Calculated properties

1. Li2HgHF6 [C2/m, No. 12]: DFT-PBEsol DOS near EF (about ±0.4 eV) 0.229 states/eV per atom
2. Zr5Zn2Sn [Fmmm, No. 69]: DFT-HSE06 DOS near EF (about ±0.4 eV) 1.072 states/eV per atom